First-principles data

Crystal  Space group  Functional  Result
LiReCl6  C2/m, #12  r²SCAN+rVV10  minimum Re–Cl interatomic distance 2.31 Å; minimum Li–Cl interatomic distance 2.43 Å
AuSb2Se  Pmmm, #47  r2SCAN  minimum Au–Sb interatomic distance 2.86 Å; minimum Sb–Se interatomic distance 2.86 Å